Simulation summary

Within revPBE+D3(BJ), AlB2N2As [Cm] is found to have an average volume per atom of 15 Å3/atom.
Within PBEsol, BaSi2 [P6/mmm] (at 0.5 GPa) is found to have a density of states within about 0.2 eV of the Fermi energy of 0.572 states/eV per atom.
Within PBEsol+D3(BJ), Si2As2O [Cmc21] (-2.25% biaxial strain in the (100) plane) is found to have a calculated Eg^dir of 1.125 eV.
LiC [F-43m] was studied in PBEsol+D3(BJ) (remark: doubtful: it includes the strain energy of another functional's geometry), where its structural energy difference relative to the Immm form equals 2513 meV/atom.
Fe3Ge [Pm-3m, No. 221] was studied in PBEsol, where its density of states within about 0.2 eV of the Fermi energy equals 0.750 states/eV per atom, its average vF equals 2.438 10⁵ m/s, its spin polarisation in the vicinity of the Fermi level equals -62.51 %, its Hill-averaged shear modulus GH equals 74.96 GPa, its Hill Young's modulus EH equals 201.1 GPa and its C11 equals 261.6 GPa.
ZrMoN2 [P-6m2, No. 187] was studied in PBEsol, where its density of states within about 0.2 eV of the Fermi energy equals 0.259 states/eV per atom and its average vF equals 2.346 10⁵ m/s.
GeBi2S2Te2 [Cm] was studied in r²SCAN, where its crystallographic density Dx equals 6.069 g/cm³, its average nearest-neighbor distance equals 2.626 Å, its unit cell dimension a equals 13.59 Å, its lattice parameter b equals 5.928 Å, its cell parameter along the c axis equals 12.08 Å and its conventional-cell β equals 114.4 °.
Zr2TiVSi4 [Pmmm, No. 47] (at 2.5 GPa) was studied in PBE, where its distance from titanium to the furthest atom in its first coordination sphere equals 2.910 Å and its volume change equals -1.909 %.
Within PBE0@PBE, GeSn5N8 [R-3m, No. 166] is found to have a calculated Eg^dir of 2.024 eV.
WMo2VS8 [P3m1, No. 156] (+3% biaxial strain in the (0001) plane) was studied in PBE+D3(BJ), where its magnetic moment equals 0.1 Bohr magnetons per atom.
Within SCAN, Fe2CoPt [Pmmm] is found to have a magnetic moment of 2.0 Bohr magnetons per atom.
A 2D slab of Fe2AsCl (-0.8% uniaxial strain along a shortest lattice vector) was studied in PBEsol, where its magnetic moment equals 1.2 Bohr magnetons per atom.
Ga2AlPAs2 [P3m1, No. 156] was studied in r2SCAN+D3(BJ), where its average volume per atom equals 22 Å3/atom.
Sn3SSeTe [I4mm, No. 107] (-2% biaxial strain in the (100) plane) was studied in PBEsol, where its strain energy equals 4.506 meV/atom and its ⟨σ∥⟩ (tension positive) equals -1.271 GPa.
Within r²SCAN, Zr2Ti2Hf3Si5 [C2, No. 5] (at 4.5 GPa) is found to have a distance from silicon to the furthest atom in its first coordination sphere of 3.587 Å and a volume change of -3.294 %.
Cu6GaPb [Pmm2, No. 25] (-3% uniaxial strain along [100], other dimensions held) was studied in r²SCAN, where its density of states within about 0.2 eV of the Fermi energy equals 0.273 states/eV per atom.